- Ba4SrZn5 (space group P4/mmm), (101) surface, 11.6 Å film: r2SCAN+SOC (remark: doubtful) density of states N(E) averaged over approximately EF ± 0.2 eV 0.834 states/eV per atom
- V3Mo (0 0 1) surface (space group Cmcm), t_film = 8.6 Å: r2SCAN+D3(BJ) density of states N(E) averaged over approximately EF ± 0.2 eV 1.143 states/eV per atom
- La6Rh10Pt2Ga3As9 (space group P2), far pair: BEEF-vdW (remark: doubtful: it includes the strain energy of another functional's geometry) defect–defect interaction energy (negative if attractive) -0.387 eV
- Ti3Nb2C2N3 (space group I4/mmm), P substituting for N (next to 2 Nb and 4 Ti), 1 in 15: vdW-DF2 density of states N(E) averaged over approximately EF ± 0.4 eV 0.405 states/eV per atom
- CaTi2O4 (space group Cmcm): r2SCAN+rVV10 density of states N(E) averaged over approximately EF ± 0.4 eV 0.409 states/eV per atom
- BaIn2Te4 (1 0 1) surface (space group P4/nbm), t_film = 10.9 Å: DFT (PBEsol) electron affinity 4.2 eV
- YSc4Al3N8 (space group R3m): DFT (PBEsol) bulk modulus B 217 GPa
- FePtCu2 (space group I-4m2): SevenNet-0 (machine-learned potential) mean atomic volume 13 Å3/atom
- MgPbSSe (11-20) surface (space group P-6m2), t_film = 4.0 Å: HISS theoretical bandgap energy 3.0 eV
- LaFeSi (space group P4/nmm): PBEsol+SOC density of states N(E) averaged over approximately EF ± 0.4 eV 0.917 states/eV per atom
- ordered Ba0.875Sr0.125S (space group P-6m2): MACE-MPA-0 (machine-learned potential) bulk modulus B 40 GPa
- ordered Cd0.375Hg0.5Zn0.125Te (space group Pm), neutral tellurium-on-mercury antisite (site 2 of 4), vs. pure elements, 32 atoms/cell: DFT (r2SCAN) formation enthalpy 1.6 eV
- RbCrSe2 (space group R3m): DFT (PBEsol) maximum local spin moment 2.993 μB
- AlB2-type vanadium diboride (space group P6/mmm), substitutional chromium on the vanadium site, 1/8 substitution: MS-B86bl substitutional energy 1.5 eV
- Mg2PdO4 (space group Cmmm), substitutional iridium on the palladium site, 1/4 substitution: OFR2 (remark: doubtful: it includes the strain energy of another functional's geometry) substitutional energy 0.2 eV
- NiPdPt2Sn2 (space group Pm): DFT (r2SCAN) density of states N(E) averaged over approximately EF ± 0.4 eV 0.371 states/eV per atom